Task: estimate the LAK on r2SCAN geometries result for InGaZnO$_{4}$:Si (R3m, 11.1% substitution on the Ga site, [Si] = 1.4×10²¹ cm⁻³) (crystalline, Ga and Zn in distinct layers, ordered neutral dopants, lattice constants fixed at pristine r2SCAN values, SOC neglected) (remark: not checked against measurements).
Answer: Fermi level above the conduction band edge (undoped host with as many electrons in jellium) 1.312 eV

Task: estimate the HSE06 on r2SCAN geometries result for GaAs (F-43m) with Te on 3.7% of the As sites (8.1×10²⁰ cm⁻³) (periodic array of neutral dopants, at the undoped r2SCAN lattice, no spin-orbit coupling) (remark: not checked against measurements; the sampled k-points may miss some valleys).
Answer: Fermi level above the conduction band edge 0.748 eV